DFT results

AgAlSiO4 (I-4) by PBEsol => static relative permittivity 7
Ta$_3$NbPd$_8$ (C2/m, No. 12) by PBEsol => DOS near E$_F$ (about ±0.4 eV) 0.601 states/eV per atom
Sn$_3$GeSe$_8$ (P2/m, No. 10) by r2SCAN+rVV10 => formation energy per atom -0.4 eV per atom
Cu$_2$Al$_3$ (P$\bar{3}$m1, No. 164) by LAK => volume 15 Å3/atom
SrAl2S2Se2 (Cccm) by HSE06 => maximum phonon frequency at Γ (simulation cell) 487.5 cm⁻¹
RbKAs$_2$F$_8$ (C2, No. 5) by PBEsol => static relative permittivity 7
Ra$_2$SeF$_2$ (I4/mmm, No. 139) by PBEsol => formation energy per atom -3.0 eV per atom
Lu$_2$TaBiO$_8$ (C2, No. 5) by SevenNet-0 (machine-learned potential) => bulk modulus K 138 GPa